Simulation summary

Ag(100) (Fm-3m) on LaZn5(10-10) (P6/mmm)
functional: r2SCAN+rVV10
interfacial work of separation: 2.08 J m⁻²
shortest nearest-neighbor distance across the interface: 2.45 Å
work function of Ag minus that of LaZn5: 0.177 eV

Im-3m Nb(110) on C2/m MgMoO4(110)
functional: r2SCAN+rVV10
shortest nearest-neighbor distance across the interface: 2.06 Å
dipole-induced potential shift at the interface: 0.852 eV